Simulation summary

RPBE on rescaled PBEsol geometries predicts that a suspended (110)-oriented film, 0.73 nm in thickness, of Ni (Fm-3m) (6-layer slab) (remark: not checked against measurements) has a formation energy per atom relative to the parent bulk crystal at 0 K of 0.369 eV/atom and an effective surface energy γ_eff at 0 K (excess energy per nominal area) of 1.99 J m-2.
r²SCAN gives W substituting for Ti at the coincidence interface of C54 TiSi2(001) with Ru(0001) (one solute atom per 0.79 nm², matched at 1:3 surface cells, rotated by 29.9°, Ru strained by 2% and 1.4%, with a the shortest axis and c the longest) (remark: this method missed its lab check; an idealized interface, with no sites tried inside the Ru; the conductor would break within itself first) a Rice-Wang change in work of separation per solute atom, solute on the TiSi2 fracture surface (negative if embrittling) of 0.02 eV and an areal change in work of separation caused by the solute (negative if embrittling), solute on the TiSi2 fracture surface of 0.00 J m-2.